Formula	Case	Theory	Remark	Defect charge q stable over the whole Si0.75Ge0.25 bandgap [e]
SiO2 on biaxially strained Si0.75Ge0.25(001) (in-plane lattice constant of Si)	Si dangling bond (backed by two Si and one Ge, a model of the Pb1 centre) with added F near the interface, 1.0 Å from interface 1 on the Si0.75Ge0.25 side	r2SCAN	one site in one model; shallow levels aren't counted; a lower structure may be missing	0.00